Calculated properties

[DFT-r2SCAN] Ag1 Lu1 Se2 in No. 19: formation enthalpy = -1.4 eV atom⁻¹
[PW91] Al1 As3 In3 P1 in No. 38: formation enthalpy = -0.3 eV atom⁻¹
[PET-OMat-S (machine-learned potential)] C3 Si8 Sn1 in No. 21: formation enthalpy = 0.3 eV atom⁻¹
[PET-OMat-S (machine-learned potential)] CdMnTe2 in P-3m1: formation enthalpy = -0.2 eV atom⁻¹
[DFT (LDA)] Co1 Ni1 Si4 in No. 123 (remark: doubtful: it includes the strain energy of another functional's geometry): formation enthalpy = -0.6 eV atom⁻¹
[PBE+D4] Bi1 I2 S2 Sb1 in No. 31, sheet, 1 ML (remark: doubtful: it includes the strain energy of another functional's geometry): formation enthalpy = -0.5 eV atom⁻¹
[PET-OMat-S (machine-learned potential)] Hf3 N6 Ti2 Zr1 in No. 6: formation enthalpy = -1.8 eV atom⁻¹
[DFT (LDA)] Al1 In1 N10 Sc8 in No. 10: formation enthalpy = -2.0 eV atom⁻¹
[DFT-PBE] Mo1 Re1 S4 in No. 6, sheet, 1 ML (remark: doubtful: it includes the strain energy of another functional's geometry): formation enthalpy = -0.6 eV atom⁻¹
[vdW-DF-C09] orthorhombic NiSi in No. 62 (remark: doubtful: it includes the strain energy of another functional's geometry): formation enthalpy = -0.5 eV atom⁻¹ [experiment: formation enthalpy -83.9 kJ/mol (298 K)]
[PET-OMAD-S (machine-learned potential)] Hg1 P4 in No. 14: formation enthalpy = 0.0 eV atom⁻¹
[PET-OMat-S (machine-learned potential)] YBiI6 in R3 (remark: doubtful: it includes the strain energy of another functional's geometry): formation enthalpy = -1.1 eV atom⁻¹